Simulation summary

rSCAN gives BaPt3Ag2 [P6/mmm] (on the lattice of BaPt3Cu2) a computed electronic band gap of 0.0 eV.

Experiment gives Bi2S3 (Pnma) a band gap of 1.3 eV (direct). HSE06 gives Bi2S3 [R-3c, No. 167] a computed electronic band gap of 1.5 eV.

PBEsol+D3(BJ) gives Zn2SnGePAs3 [P1] a computed electronic band gap of 0.5 eV.

r²SCAN gives Zn3CdBi2P2N8 [P1] (on the lattice of Zn3CdIn2P2N8) a computed electronic band gap of 1.6 eV.